DFT results

Task: estimate the r2SCAN meta-GGA result for NiP (Cmc2_1, No. 36).
Answer: shear elastic modulus 79 GPa and elastic modulus (E) 206 GPa

Q: What does r²SCAN+rVV10 give for LiInSeS (Pna2_1, No. 33)?
A: The formation enthalpy is -1.07 eV per atom.

Task: estimate the r2SCAN meta-GGA result for Cu3SeBr2 (Imm2, No. 44).
Answer: total magnetic moment per atom 0.00 Bohr magnetons per atom

Q: What does HSE06, as a correction to r²SCAN+rVV10 give for a (100)-oriented AlVO4 surface (C2/m, No. 12)?
A: The HSE06 ionisation potential (IP) is 10.47 eV and the depth of the HSE06 conduction band minimum below the vacuum level is 6.64 eV.

Task: estimate the r2SCAN meta-GGA result for IrCu2Zn (P2_1/m, No. 11) (no spin).
Answer: crystal density 12.70 g/cm^3, cohesion energy 4.15 eV per atom and DOS at E_F 0.312 per eV per atom

Task: estimate the r2SCAN meta-GGA result for ZnIn30MoO32 (P4mm, No. 99).
Answer: formation enthalpy -1.50 eV per atom

Task: estimate the r2SCAN meta-GGA result for a (10-1)-oriented TaNb5C6 surface (C2/m, No. 12).
Answer: WF 3.62 eV

Task: estimate the r2SCAN meta-GGA result for Lu3Sc2Ga3O12 (Ia-3d).
Answer: total magnetic moment per atom 0.00 Bohr magnetons per atom

Task: estimate the RPBE result for the (100) surface of Sc2Hf6N7 (Fm-3m).
Answer: CO adsorption energy (RPBE) -3.07 eV

Q: What does r²SCAN+U give for a (120)-oriented orthorhombic YFeO3 surface (Pnma, No. 62)?
A: The surface energy γ is 1.54 J m-2.

Q: What does HSE06 hybrid DFT give for ThMo2O8 (P2_1/c, No. 14)?
A: The theoretical bandgap is 5.09 eV.

Task: estimate the r²SCAN+rVV10 result for a (40-1)-oriented PaOBr3 surface (C2/m, No. 12).
Answer: surface energy γ 0.12 J m-2